DFT results

Q: What does PBEsol+SOC give for cubic perovskite CuLaO3 (at 16 GPa)?
A: The density of states within about 0.2 eV of the Fermi level is 0.213 states/eV per atom.